{"compound": "GaN", "system": "complex formed by Li at the Ga position and P at the N position, charge -1, spin 1/2, about C3v symmetry, nucleus: Ga with 4 N at 1.90 to 1.97 Å and 1 Li at 2.69 Å, 4.7 Å from the atom with the most spin, mean of 3 alike", "method": "DFT-HSE06", "nuclear quadrupole coupling constant (NQCC) of gallium-69 [MHz]": -11.2, "quadrupolar asymmetry parameter ηQ": 0.16, "Voronoi spin population of the atom [electrons]": 0.004, "site-projected net spin of p character (PAW sphere) [electrons]": 0.003, "d-orbital spin population in the atom's PAW sphere [electrons]": 0.002}
{"compound": "β-Ga2O3", "space_group": "C2/m", "system": "Ta on Ga's site, charge +1, spin 1/2, on the Ga site with 6 O at a mean 2.00 Å, about Cs symmetry, nucleus: Ga with 6 O at 1.91 to 2.08 Å, 3.14 Å from the atom with the most spin, mean of 2 alike", "method": "DD-PBE0 on HSE06 geometries", "remark": "sensitive to the k-mesh", "nuclear quadrupole coupling constant (NQCC) of gallium-69 [MHz]": 7.61, "Voronoi spin population of the atom [electrons]": 0.017}